{"formula": "interstitial O in amorphous In-Ga-Zn-O with an In:Ga:Zn atomic ratio of 4:1:1", "case": "at a site where it rests at charge 0 as a peroxide ion, with O bonded to In at 2.15 Å, In at 2.37 Å, and O bonded to In at 2.15 Å, In at 2.28 Å, In at 2.38 Å, Fermi level at the conduction band minimum, against ½O2", "xc": "HSE", "remark": "a learned potential made the glass; not checked against measurements, and a related check on crystals missed; one site in one model; includes a lasting rearrangement of the glass", "E_f (q = -2) [eV]": -0.76}
{"formula": "indium gallium oxide (amorphous, 1 In per 1 Ga)", "case": "O atom (of a hydroxyl; neighbours In at 2.22 Å (which has 5 O), In at 2.23 Å (5 O), In at 2.23 Å (6 O); H at 1.019 Å; 1.02 Å from the defect) at interstitial H (charge +1; as a hydroxyl; nearest metals Ga at 2.4 Å, In at 2.6 Å, In at 2.6 Å, In at 2.7 Å and In at 2.9 Å), 1 eV broadening, energy scale calibrated to ZnO's measured peak", "xc": "r²SCAN with half a core hole", "remark": "not checked against measurements; a learned potential made the glass", "O K-edge XAS peak cross-section (1st of 3 peaks) [Mb]": 0.91, "oxygen K-edge photoabsorption cross section at peak 2 of 3 [Mb]": 1.47, "O K-edge XAS peak height (absolute cross section, 3rd of 3 peaks) [Mb]": 0.52}
{"formula": "columbium", "sg": "Im3̄m, cubic", "case": "in tension along [111], other stresses relaxed", "xc": "r²SCAN", "remark": "past the first instability in r2SCAN", "d(Nb–Nb) (most elongated Nb–Nb bond, tensile strain ε = 30%) [angstrom]": 3.719, "d(Nb–Nb) (most elongated Nb–Nb bond, tensile strain ε = 32.5%) [angstrom]": 3.791, "d(Nb–Nb) (most elongated Nb–Nb bond, tensile strain ε = 35%) [angstrom]": 3.862, "d(Nb–Nb) (most elongated Nb–Nb bond, tensile strain ε = 36.4%) [angstrom]": 3.901, "d(Nb–Nb) (most elongated Nb–Nb bond, tensile strain ε = 37.5%) [angstrom]": 3.934, "d(Nb–Nb) (most elongated Nb–Nb bond, tensile strain ε = 40%) [angstrom]": 4.005}
{"formula": "wurtzite aluminium nitride", "sg": "P6₃mc, hexagonal", "case": "vanadium substitutional on Al, net spin 1 μB at charge +1 and 2 μB at charge 0", "xc": "r²SCAN", "remark": "this method missed its lab check", "trap level E_t − E_v (+1/0) [eV]": 2.01, "trap depth E_c − E_t (+1/0) [eV]": 2.90}
{"formula": "the Σ3 (22-1)/(001)[1-10] asymmetric tilt grain boundary in CsCl-type RhAl", "xc": "r²SCAN", "remark": "not checked against measurements", "work of decohesion to relaxed, pristine free surfaces [J/m2]": 4.05, "ideal work of cleavage of the bulk crystal on the GB planes [J/m2]": 5.32}
{"formula": "Ru(0001), with a full layer of H in fcc hollows", "case": "N atom (in C12H31MoN4, which has no bond to the surface; bonded to C and Mo; one of 2 alike) of reacted Mo(NtBu)2(NMe2)2 (turned into C12H31MoN4 (with H from the slab, with no bond to the surface)), coverage 0.63 per nm²", "xc": "r²SCAN+rVV10", "remark": "other products may be lower", "length of the N–C bond [angstrom]": 1.44, "length of the N–Mo bond [angstrom]": 1.75, "vertical distance above the highest heavy atom of the adsorbate-free surface [angstrom]": 6.0}
{"formula": "Mg-doped Σ5 (210)[001] symmetric tilt grain boundary in fcc Al", "case": "substituting for Al, 5.61 solute atoms per nm²", "xc": "r²SCAN", "smallest distance between an magnesium atom and any aluminum atom [angstrom]": 2.97, "grain boundary expansion relative to the clean boundary, measured along the boundary normal [angstrom]": 0.25}
{"formula": "gas-phase silylation Ni(dmap)2 + SiH2Cl2 → Ni(SiHCl2)(dmap) + Hdmap", "case": "Hdmap: 1-dimethylamino-2-propanol, dmap: 1-dimethylamino-2-propoxide", "xc": "PW6B95-D3(BJ)//ωB97X-D3(BJ)", "remark": "not checked against measurements", "enthalpy of the transition state at 298 K relative to the separated reactants for step 2 of 2 on the triplet pathway [kJ/mol]": 43.8}
{"formula": "zirconium disilicide", "sg": "Cmcm, orthorhombic", "case": "He in an interstitial position, most stable site, He next to 5 Si, He taken from He gas", "xc": "r²SCAN", "remark": "not checked against measurements", "heat of solution without zero-point correction [eV]": 3.12, "solution energy E_sol including zero-point energy [eV]": 3.24}
{"formula": "gallium zinc oxide (amorphous, 1 Ga per 1 Zn)", "case": "O atom (bonded to 1 Ga and 3 Zn at 1.87 to 2.12 Å), defect-free, quenched sample 8", "xc": "HSE06 on r²SCAN geometries", "remark": "such values missed their lab check; a learned potential made the glass", "¹⁷O C_Q [MHz]": 2.50}
{"formula": "cubic yttrium sesquioxide", "case": "Al substitutional on Y adjacent to a N substitutional on O, charge +4, C1 symmetry, local vibrational mode: the 2nd highest of 6, an asymmetric O-N-O stretch", "xc": "PBEsol at r²SCAN's lattice", "remark": "its lab check passed, but had no case like this", "harmonic vibrational wavenumber [1/cm]": 955}
{"formula": "magnesium aluminium oxide spinel", "case": "Mn substitutional on Mg", "xc": "r²SCAN with HSE06 band edges", "remark": "this method missed its lab check on levels", "ZPL position for electron capture by a center of charge +1 [eV]": 4.76, "relaxation energy for electron capture in charge state +1 [eV]": 1.45, "avg. phonon energy (e⁻ capture at q = +1) [meV]": 85, "lower-bound Huang-Rhys factor for capture of an electron by the defect with charge +1": 17.0, "classical activation energy for non-radiative electron capture by a centre of charge +1 [eV]": 1.89, "luminescence band width at 300 K for capture of an electron by the defect with charge +1 [eV]": 0.86}